When an ordered monolayer of the carboxylic acid C13H10O2 (R-COOH → RCOO* + ½ H2, R = biphenyl-4-yl) on pristine (110) facet of Mo (molecular coverage 4.09 nm⁻², 2 per periodic cell) is calculated with BEEF-vdW on rev-vdW-DF2 geometries (remark: not checked against measurements), the work function of the bare surface is 4.80 eV.
We ran optB88-vdW on rev-vdW-DF2 geometries on an ordered monolayer of the alkyne C8H6 (R-C≡CH → RCC* + ½ H2, R = phenyl) on bare Cu(111) (5.21 molecules per nm², 2 per cell) (remark: not checked against measurements; noisy by about 0.05 eV) and found that its work function of the bare surface is 5.08 eV.
When an ordered monolayer of the thiol C2H6S (R-SH → RS* + ½ H2, R = ethyl) on pristine (110) facet of W (molecular coverage 4.72 nm⁻², 1 per periodic cell) is calculated with optB88-vdW on rev-vdW-DF2 geometries (remark: not checked against measurements; noisy by about 0.05 eV), the work function of the bare surface is 5.07 eV.
We ran optB88-vdW on rev-vdW-DF2 geometries on an ordered monolayer of the phosphonic acid C4H11O3P (R-PO(OH)2 → RPO3H* + ½ H2, R = butyl) on pristine (0001) facet of Co (molecular coverage 4.76 nm⁻², 1 per periodic cell) (remark: not checked against measurements; noisy by about 0.05 eV) and found that its work function of the bare surface is 5.23 eV.